First-principles data

A C atom (bonded to H and 2 C, and to Ti of the surface) of intact adsorbed pyrrole on bare anatase TiO2(101) (coverage 0.86 per nm²) was studied in r²SCAN+rVV10, where its bond length C-H equals 1.08 Å, its shortest bond length C-C equals 1.39 Å, its longest bond length C-C equals 1.42 Å, its bond length C-Ti (to the surface) equals 2.74 Å and its height above the adsorbate-free surface's top heavy atom equals 2.0 Å. Al-O bond breaking by H2O in the water-solvated AlF2(H2O)-OAl(OH)2(H2O) cluster model of Al2O3 (pure-water hydrolysis, 3 explicit water molecules added) was studied in PBE0-D3(BJ)/SMD//B3LYP-D4 (remark: this method missed its lab check; includes the metal's uptake of water; the metal may hold too few waters; forms with a further bridge, which can be much lower, were left out), where its Gibbs energy of the product complex relative to the separated reactants (25 °C) equals -21.7 kJ/mol. antipolar orthorhombic (Pbca) Hf0.5Zr0.5O2 doped with 3.12 cat.% Ba, charge-compensated by oxygen vacancies on 1.56% of the O sites (epitaxially strained to the (111) plane of the polar phase at +2% biaxial strain, in its own lowest-energy orientation, single Zr16Hf15BaO63 SQS) was studied in r²SCAN+rVV10 (remark: not checked against measurements), where its energy relative to the polar Pca21 film equals -4.4 meV per formula unit. The reaction CH3* + H* → CH2* + H2(g) (elimination from an adsorbed fragment; the group's H leaves with the other site's H) at the two atoms of one dimer (Si-CH3 and Si-H) on otherwise H-covered 3C-SiC(001)-2×1 (1.52 nm² cell) was studied in transition-state theory on RPBE//r²SCAN+rVV10 (remark: not checked against measurements; a spin crossing wasn't calculated), where its log10 of the rate constant of crossing the barrier in s⁻¹ (1100 °C) equals 2.8, its log10 of the rate constant of crossing the barrier in s⁻¹ (1350 °C) equals 4.7 and its log10 of the rate constant of crossing the barrier in s⁻¹ (1600 °C) equals 6.0. An In atom (bonded to 5 O; 3.51 Å from the defect) at an O vacancy (charge +2; the missing O was bonded to 2 In and 1 Ga; nearest metals Ga at 2.1 Å, In at 2.2 Å, In at 2.3 Å, In at 3.2 Å and Zn at 3.3 Å) in amorphous In-Ga-Zn-O (In:Ga:Zn = 3:1:1) was studied in r²SCAN (remark: not checked against measurements; a learned potential made the glass; includes a lasting rearrangement of the glass; without the cell's charged background, about 0.2 eV higher per unit of positive charge; with the core hole its sign may differ), where its initial-state In 1s binding-energy shift (relative to its element's mean in the defect-free film) equals 0.20 eV and its initial-state In 1s binding-energy shift (relative to the same atom without the defect) equals -0.28 eV. Nickel in an interstitial position (Ni_i) in cristobalite-like germanium diselenide (space group I-42d) was studied in r²SCAN+rVV10 with HSE06 band edges (remark: a lower state may be missing; less sure for a partly filled d or f shell; a charge may not be stable), where its transition level above valence band (+2/+1) equals 0.23 eV and its transition level below conduction band (+2/+1) equals 2.15 eV. A Si atom (bonded to 3 H and Si, and to 2 O of the surface) of intact adsorbed Si2H6 on (-111)-oriented monoclinic ZrO2 after surface hydroxylation (4.5 × 10¹⁴ OH/cm² in bridging sites) (adsorption density 0.75 nm⁻²) was studied in PBEsol ΔSCF on r²SCAN+rVV10 geometries (remark: its lab check passed, but had no case like this; a bond of the surface opens), where its core-level Si 2p3/2 binding energy (from the vacuum level of the adsorbate-free surface, calibrated to one measured line) equals 104.93 eV. The etch step (*N)SiF3 + HF(g) → *NH + SiF4(g) (HF breaking the last Si-N back bond, with a neighbouring group of the surface as the proton's relay; once the site has reacted with 2 HF) on β-Si3N4(0001) with 6.0 OH and 6.0 NH per nm² (1.50 nm² cell) was studied in transition-state theory on RPBE//r²SCAN+rVV10 (remark: r2SCAN+rVV10 missed its lab check on barriers; a lower path may exist; the surface is metastable, as it has a lower form), where its log10 of the rate of crossing the barrier in s⁻¹ (from the gas at 1 Torr, per free site, 25 °C) equals -27.6, its log10 of the rate of crossing the barrier in s⁻¹ (from the gas at 1 Torr, per free site, 250 °C) equals -14.9, its log10 of the rate of crossing the barrier in s⁻¹ (from the gas at 1 Torr, per free site, 600 °C) equals -8.1, its log10 of the rate constant of crossing the barrier in s⁻¹ (from the adsorbed state, 25 °C) equals -21.9 and its log10 of the rate constant of crossing the barrier in s⁻¹ (from the adsorbed state, 250 °C) equals -7.3. An In atom (with a share of the trapped electrons; neighbours O at 2.10, 2.14, 2.21 and 2.57 Å; nearest metal Ga at 2.67 Å; 1.56 Å from the defect) at an O vacancy with one H 2.0 Å away (charge -1; as H on metal; the missing O was bonded to 1 In and 2 Ga; the metals nearest to the vacant site are Ga at 1.5 Å, In at 1.6 Å, Ga at 2.3 Å, Ga at 3.3 Å and Zn at 3.6 Å) in amorphous In-Ga-Zn-O (In:Ga:Zn = 1:4:1) was studied in r²SCAN (remark: not checked against measurements; a learned potential made the glass; metals trap two of the electrons, and in HSE06 such forms are almost never as stable as charge +1; without the cell's charged background, about 0.2 eV higher per unit of positive charge; with the core hole its sign may differ), where its initial-state In 1s binding-energy shift (relative to its element's mean in the defect-free film) equals 0.14 eV and its initial-state In 1s binding-energy shift (relative to the same atom without the defect) equals -0.06 eV. Within TASK on r²SCAN geometries, hexagonal SiC (4H, P6₃mc) with 1.3×10²¹ Zn atoms/cm³ occupying 2.78% of the Si positions (neutral dopant in a periodic supercell, hexagonal site with 4 C neighbors, undoped r2SCAN lattice parameters, 3m site symmetry, without SOC) (remark: not checked against measurements; another form is close in energy, and other methods may prefer it; its carriers are neither clearly free nor bound; the valence band edge is ill-defined) is found to have a shift on doping of the lowest level into which the valence band edge splits (majority spin) of -0.301 eV, a spectral weight of the lowest level into which the valence band edge splits (majority spin) of 36 %, a shift on doping of the second-lowest level into which the valence band edge splits (majority spin) of 0.199 eV and a spectral weight of the second-lowest level into which the valence band edge splits (majority spin) of 61 %. Within DD-PBE0 on HSE06 geometries, a nitrogen substitutional on phosphorus neighboring a phosphorus vacancy (N_P–V_P) in zinc-blende indium phosphide (charge state 0, total spin 1/2, approximate point group C1) (remark: this charge is never the stable one) is found to have a net spin on all the In atoms of 0.57 electrons, a net spin on all the N atoms of 0.09 electrons and a net spin on all the P atoms of 0.34 electrons. The reaction InCH3(g) → InCH3* (adsorption of a growth species) on clean AlAs(110) (1.36 nm² cell) was studied in HSE06-D3(BJ)//r²SCAN+rVV10 (remark: not checked against measurements), where its adsorption energy (negative if bound) equals -2.05 eV. Pb on Al's site in InAlP2 (space group P-4m2) was studied in HSE06 (remark: this method missed its lab check on levels), where its zero phonon line (hole capture at charge 0) equals 1.46 eV, its relaxation energy (hole capture at charge 0) equals 0.27 eV, its mean phonon energy (hole capture at charge 0) equals 36 meV, its lower bound on the Huang Rhys factor (hole capture at charge 0) equals 7.6, its classical barrier to nonradiative capture (hole capture at charge 0) equals 1.29 eV and its emission peak if radiative (hole capture at charge 0) equals 1.18 eV. Within HSE06, N on O's site near the interface of amorphous SiO2 on amorphous InGaZnO4 (3.0 Å into the amorphous InGaZnO4 from interface 1) (remark: one site in one model; one charge is only metastable; the glass itself may hold the carrier; includes a wider rearrangement of the stack; an unsure charge correction; its depth differs with its charge; this method missed its lab check) is found to have a transition level above valence band of amorphous InGaZnO4 (+6/+5) of -0.82 eV and a transition level above valence band of amorphous InGaZnO4 (+4/+3) of 2.63 eV. Within HSE06, Au on Si's site next to interstitial Na in diamond cubic Si (space group Fd-3m) (net spin 1 μB at charge +1 and 0 μB at charge 0) (remark: the spin is unsure) is found to have a transition level above valence band (+1/0) of 0.28 eV and a transition level below conduction band (+1/0) of 0.86 eV. C on S's site next to N on S's site in 2H-MoS2 (space group P63/mmc) (2H polytype, at the measured lattice, charge -1, C3v symmetry, local vibrational mode: the highest of 4, 2-fold degenerate) was studied in r²SCAN, where its harmonic wavenumber equals 734 cm-1, its harmonic wavenumber (from the fewer displacements used to compare functionals) equals 736 cm-1 and its harmonic wavenumber (¹³C in place of ¹²C at the defect's C) equals 708 cm-1.